Calculated properties

compound, functional, remark, adatom–N bond length (shortest) at the lowest-barrier diffusion transition state [Å], "adatom z coordinate at the saddle point of the easiest hop, with the clean surface's topmost atom at z = 0 [Å]", Bader charge at the transition state for the most favourable hop [e], Hirshfeld spin moment (absolute value) of the diffusing adatom at the top of the lowest hopping barrier [μB]
individual Mg adatom on a bare (100)-oriented cubic TaN substrate with structural distortion, rev-vdW-DF2, "a soft, vacancy-free slab, unlike the real crystal", 2.87, 2.05, 0.57, 0.00